{"formula": "hafnia", "sg": "Pca2₁, orthorhombic", "case": "F replacing O neighboring F replacing O, charge -1, spin 1/2, on the O site with 3 Hf at a mean 2.10 Å and the O site with 4 Hf at a mean 2.18 Å, about C1 symmetry, nucleus: Hf with 6 O at 2.07 to 2.42 Å, with the most spin", "xc": "r2SCAN on HSE06 geometries", "remark": "hardly checked against measurements for such a metal; this charge is never the stable one; the electron may be partly the host's own; the orbital term is left out, and may be large; the isotropic part lacks core polarization", "isotropic ¹⁷⁷Hf hyperfine coupling a [MHz]": -5.54, "axial ¹⁷⁷Hf hyperfine coupling b (A∥ = a + 2b) [MHz]": 3.59}